First-principles data

TiZr6GeO16 (space group No. 5), -3.6% biaxial strain parallel to (001); DFT-r2SCAN; volume 10.8 Å³ per atom
Ni2CoTm2 (space group No. 64); DFT-PBE; formation energy -0.38 eV per atom
CsKZnSe2 (space group P-4m2); vdW-DF-C09; volume 31.7 Å³ per atom
SnMgO2 (space group No. 11), +1% [010] uniaxial strain; MACE-MPA-0 (machine-learned potential); energy relative to the unstrained cell 0.217 meV/atom; uniaxial stress, positive in tension 0.419 GPa
ZrI4 (space group P-43m); CHGNet 0.3.0+D3(BJ) (machine-learned potential); volume 45.0 Å³ per atom
Sc2YLaO6 (space group No. 164); DFT-HSE06; theoretical smallest direct gap 4.899 eV
Eu3Pt4In4 (space group I-43m); DFT-PBE; theoretical band gap 0.00 eV
InCa3 (space group No. 225); CHGNet 0.3.0 (machine-learned potential); lowest optical phonon at the zone centre (negative if imaginary) 80.18 cm⁻¹
Ni6PdMn (space group No. 123); DFT-r2SCAN; density 9.254 g/cm³; mean distance to the nearest neighbour 2.518 Å; lattice constant a 3.577 Å; lattice constant c 7.202 Å; mean distance from the Mn site to its 12 nearest neighbours 2.519 Å
10H-SiC (space group No. 156), +2% [0001] uniaxial strain; HSE06@PBE; theoretical band gap 2.87 eV; vs lab value: unstrained SiC (4H, P63mc): band gap = 3.26 eV (below 5 K)
Ru4GeSi3 (space group R3), -0.75% uniaxial strain along [0001]; GW (G₀W₀@PBE) (remark: doubtful: the step to a band edge, which was taken from another method's bands, may not hold here); theoretical band gap 0.29 eV
AlIrCoTi (space group No. 47); DFT-PBEsol; formation energy -0.72 eV per atom